Computed values

[r²SCAN] Ti3SnO8 (C2/m, no. 12): average nearest-neighbor distance at the 6-coordinate Ti site = 1.969 Å
[r²SCAN] cadmium dibromide, two-dimensional structure: me* = 0.39 m₀
[SevenNet-0 (machine-learned potential)] ordered In0.25Al0.75As0.75Sb0.25 (Ima2, no. 46) (remark: without LO-TO splitting): ω_max(Γ) = 316 1/cm
[PBEsol] niobium(IV) sulfide, two-dimensional structure, both in-plane lattice constants changed by +3% (remark: without LO-TO splitting): ω_max(Γ) = 373 1/cm
[LDA] CaCdCo4O8 (F-43m, no. 216), at a pressure of 20 GPa: calculated minimum direct energy gap = 0.625 eV
[HSE06] copper tungsten sulfide, two-dimensional structure, both in-plane lattice constants changed by +4%: calculated minimum direct energy gap = 2.611 eV
[PBEsol] WTeCrMoO12 (P4): formation energy = -1.6 eV/atom
[PBE0@PBE] Pb2HgSe3 (P-3m1, no. 164): calculated electronic band gap = 1.1 eV
[PBEsol] PtNi3SiGe3 (Pm, no. 6), -1.6% (001) biaxial strain: density of electronic states g(E) within roughly 0.2 eV on either side of the Fermi level = 0.334 states/eV per atom, ΔE vs. the undeformed cell = 5.552 meV atom⁻¹, mean in-plane stress (negative in compression) = -4.032 GPa
[PBEsol] GaBAl2N4 (P3m1, no. 156): atomic volume = 10 Å³/atom
[PET-OMat-S (machine-learned potential)] PdRh3 (Pm-3m, no. 221): atomic volume = 14 Å³/atom
[HSE06@PBE] ordered PbHf0.5Zr0.5O3 (R3m, no. 160), at a pressure of 6 GPa: calculated electronic band gap = 4.0 eV